First-principles data

- platinum(111)/sodium chloride (110): r2SCAN+rVV10 film–substrate separation 2.63 Å
- cesium lead chloride (100) (Pm-3m) covered by strontium stannate (010) (Pnma): r2SCAN+rVV10 interface separation energy 1.17 J m⁻², shortest interatomic distance across the interface 2.46 Å, interface dipole -0.30 eV
- Ge in place of Si at the interface of SiO2 on 4H-SiC(0001), 1.74×10¹⁴ per cm²: DFT (r2SCAN) (remark: energies inside the oxide are probably several eV too high; an idealized interface; this method failed its lab check) energy difference between the impurity substituting for Si in the 4H-SiC bulk region and the impurity at the main interface site (bulk minus interface) 0.12 eV, ΔE for Si-site substitution in atomic layer 5 of 4H-SiC, referenced to the main interface site 0.13 eV, ΔE for Si-site substitution in atomic layer 3 of 4H-SiC, relative to the main interface site 0.00 eV, Si-substitutional impurity energy in the first 4H-SiC atomic layer at the interface, with the main interface site as zero 0.44 eV, ΔE (substituting for Si in bulk SiO<sub>2</sub>, relative to the main interface site) 2.61 eV
- YPt<sub>3</sub> on a boron phosphide (110) substrate: DFT (r2SCAN) specific interface energy γ<sub>i</sub> 1.31 J m⁻²
- Pm-3m RuAl(100) on P63/mmc InSe(0001): r2SCAN+rVV10 with HSE06 band edges (remark: this method failed a lab check: a barrier's change between two metals on one substrate) n-type Schottky barrier height 0.54 eV, p-type Schottky barrier height 0.58 eV
- CuAl(001) (C2/m) covered by scandium monotelluride (10-13) (P6<sub>3</sub>/mmc): r2SCAN+rVV10 interface separation energy 2.18 J m⁻², shortest interatomic distance across the interface 2.60 Å, ΔΦ (film relative to the substrate) -1.17 eV
- amorphous Si0.7Ca0.3O1.03N0.44 on GaN: DFT (r2SCAN) (remark: a learned potential made the glass) volumetric mass density of the gate dielectric 2.612 g/cm3, optical dielectric constant of the insulator 2.790
- Sr<sub>4</sub>As<sub>2</sub>O(001) (I4/mmm) covered by carbon(100) (Fd-3m): r2SCAN+rVV10 interface separation energy 0.86 J m⁻², shortest interatomic distance across the interface 2.77 Å, interface dipole 1.95 eV